First-principles data

amorphous SiO2 surface with an OH density of 4.1 nm⁻², reaction O-H* + HfCpCl3 → O-HfCl3* + CpH (HfCpCl3 = trichloro(cyclopentadienyl)hafnium) at a full inhibitor layer of bis(dimethylamino)dimethylsilane (bound by SiMe2(NMe2)2 + H* → SiC4H12N* + C2H7N; 2.1 per nm²), less one molecule per cell,, 1.45 nm² slab cell, gas phase at 10 Pa by transition-state theory on HSE06-D3(BJ)//r2SCAN+rVV10 (remark: not checked against measurements; one patch of a glass that a learned potential made; the reference layer relaxed to a lower form; the slab has a lower form; with estimated vibrations) → log10 of the rate constant from the adsorbed state in s⁻¹ at 250 °C -3.6